Computed values

Within PBE0, N on O's site next to Si on La's site in hexagonal La2O3 [P-3m1] (remark: the host may rearrange around N_O(+2)) is found to have a complex binding energy (N(O)²⁺ + Si(La)⁺ → (N(O)-Si(La))³⁺, > 0 is attractive) of 0.61 eV.
N vacancy in Mg2InSbN4 [Pmn21] (site 4b at 0.24 0.83 0.12) was studied in r2SCAN with HSE06 band edges (remark: further charges may be stable), where its E(0/+) - E_VBM equals 2.21 eV and its E_CBM - E(0/+) equals 0.03 eV.
Within r²SCAN, the (001) surface of CaP7 [P21/c] (ending in CaP over 2 P, from the bulk band edges) is found to have an ionisation energy of 4.74 eV.
Within r²SCAN, a dilute F solute on B's site in tetragonal Fe2B [I4/mcm] (remark: with a chemical potential of -0.73 eV for the replaced atom) is found to have a heat of solution with respect to the pure elemental solute of 0.77 eV.
Sr₅(PO₄)₃F [P6₃/m, #176] was studied in r²SCAN, where its ΔHf equals -3.26 eV atom⁻¹.
Within r²SCAN, a (110)-oriented A15 V₃Sb surface [Pm3̄n, #223] (Sb-terminated, with V beneath) is found to have a workfunction of 4.58 eV.
Within r²SCAN, F(O)–Ga(Mg) in MgO [Fm3̄m, #225] is found to have a metastable E(+/2+) - E_VBM of 3.99 eV and a metastable E(0/+) - E_VBM of 3.80 eV.
The Co(Sn) defect in SrSnO₃ [Imma, #74] was studied in r2SCAN with HSE06 band edges (remark: further charges may be stable; The perfect crystal gains by a distortion that a defect or a carrier set off in another calculation, so it is probably unstable at 0 K, and these numbers are for the undistorted form), where its number of unpaired spins in charge state +2 equals 3, its number of unpaired spins in charge state +1 equals 2, its number of unpaired spins in charge state -1 equals 4 and its number of unpaired spins in charge state -2 equals 3.
Within r2SCAN+rVV10 with HSE06 band edges, the In(Cd) defect in CsHoCdTe₃ [Cmcm, #63] (optimal growth conditions for forming the defect) is found to have an E_f(q = +1, EF = E_VBM) of -0.73 eV and an E_f(q = -1, EF = E_VBM) of 2.57 eV.
Mg on Ga's site next to a vacancy of N in wurtzite GaN [P63mc] was studied in HSE06, where its metastable E(+/2+) - E_VBM equals 0.81 eV, its metastable E_CBM - E(+/2+) equals 2.38 eV, its metastable E(0/+) - E_VBM equals 0.77 eV and its metastable E_CBM - E(0/+) equals 2.43 eV.
Within r²SCAN, a neutral Al vacancy in Fe3Al13 [R3c] (site 18b at 0.03 0.18 0.33, Al-rich) is found to have a formation energy of 0.52 eV.
Bi₅Ti₂O₁₂ [C2/m, #12] was studied in r²SCAN, where its nearest-neighbour bond length d(Ti–O) equals 1.93 angstrom and its nearest-neighbour bond length d(Bi–O) equals 2.25 angstrom.